DFT results

| Formula | Case | Theory | Remark | Result |
|---|---|---|---|---|
| reaction Ru(C2H5)* + O* → Ru(C2H4)* + OH* on the Ru(0001) surface | - | harmonic transition-state theory on r2SCAN+rVV10//rev-vdW-DF2 | the same calculation in rev-vdW-DF2 missed its lab check on barriers | log10 of the forward rate constant in s⁻¹ at 200 °C, per site at unit coverages 1.5; log10 of the forward rate constant in s⁻¹ at 300 °C, per site at unit coverages 3.5; log10 of the forward rate constant in s⁻¹ at 400 °C, per site at unit coverages 4.9; lg(k_rev/s⁻¹) at 300 °C, site-normalised, unit coverages 6.6 |
| the reaction Rh(acac)2* + O* → Rh(acac)* + CH3C(O)2CHC(CH3)O* on Rh(211) | acac: acetylacetonate | harmonic transition-state theory on optB88-vdW//rev-vdW-DF2 | the same calculation in rev-vdW-DF2 missed its lab check on barriers; DFT didn't follow the whole path; further bonds break past the saddle | log10 of the forward rate constant in s⁻¹ at 200 °C, per site at unit coverages -5.8; log10 of the forward rate constant in s⁻¹ at 300 °C, per site at unit coverages -2.5; log10 of the forward rate constant in s⁻¹ at 400 °C, per site at unit coverages -0.2; lg(k_rev/s⁻¹) at 300 °C, site-normalised, unit coverages 4.4 |
| the reaction CHOH* → CH* + OH* on Mo(321) | - | harmonic transition-state theory on r2SCAN+rVV10//rev-vdW-DF2 | the same calculation in rev-vdW-DF2 missed its lab check on barriers | log10 of the rate constant of the forward reaction in s⁻¹ at 200 °C 12.0; log10 of the rate constant of the forward reaction in s⁻¹ at 300 °C 12.3; log10 of the rate constant of the forward reaction in s⁻¹ at 400 °C 12.5; lg(k_rev/s⁻¹) at 300 °C, site-normalised, unit coverages -11.2 |
| CH2CHCH2* → CH2CCH2* + H* on Ir(111) | - | harmonic transition-state theory on rev-vdW-DF2 | this method missed its lab check on barriers | log10 of the rate constant of the forward reaction in s⁻¹ at 200 °C 9.6; log10 of the rate constant of the forward reaction in s⁻¹ at 300 °C 10.1; log10 of the rate constant of the forward reaction in s⁻¹ at 400 °C 10.5; lg(k_rev/s⁻¹) at 300 °C, site-normalised, unit coverages 8.9 |